Calculated properties

| formula | space group | case | method | remark | result |
|---|---|---|---|---|---|
| fluorosilicate glass (SiOF) with 7% F (modelled as Si36F8O68) | - | reaction Si-O + HBr → Si-Br + H-O of one molecule with one Si-O bond, at one 1.63 Å bond picked for a low product, with the attacked Si bonded to 4 O, and the leaving O to 2 Si at an angle of 128° to the bond, in the product | r²SCAN+rVV10 | the glass is a bond-switching model | d(Si–O) between the attacked and leaving atoms 3.38 angstrom; internuclear distance r between the attacked silicon and the bromine of the attacking molecule 2.21 angstrom; distance of the transferred hydrogen atom from the molecule's bromine atom 5.39 angstrom; distance of the transferred hydrogen atom from the leaving oxygen atom 0.97 angstrom |
| HZO | Pc, #7 | Y_Zr-Al_Zr associate, polar orthorhombic phase, alternating Hf/Zr (001) layers, charge state 0 | r²SCAN | such values missed their lab check | initial-state O 1s core-level shift ΔE_B with respect to the perfect crystal for the atom at 1.1 Å from the defect centre 2.41 eV; oxygen 1s initial-state core-level shift (CLS) in binding energy with respect to the pristine crystal, for the one atom with the lower value among 2 inequivalent types 1.8 Å from the center of the defect -0.10 eV; initial-state O 1s core-level binding energy shift relative to the pristine crystal for an atom 1.8 Å from the defect center (higher value of 2 inequivalent site types at that distance) 2.56 eV; initial-state O 1s core-level shift ΔE_B with respect to the perfect crystal for the atom at 2.6 Å from the defect centre -0.23 eV; initial-state O 1s core-level shift ΔE_B with respect to the perfect crystal for the atom at 2.8 Å from the defect centre -0.19 eV; initial-state ΔBE(O 1s) w.r.t. perfect crystal (one atom at r = 2.9 Å from defect center, 3rd highest value of 3 site types at this r) -0.25 eV |